1. cubic BAs (space group F-43m): r2SCAN magnetic moment 0.0 μ_B/atom